Simulation summary

Bi2 Se2 Te1, atomically thin sheet
functional: DFT (LDA)
calculated Eg^dir: 1.177 eV

Cd1 Cl2, atomically thin sheet, two layers, turned 180°, Cl over Cl
functional: PBE+D3(BJ)
calculated band gap: 3.82 eV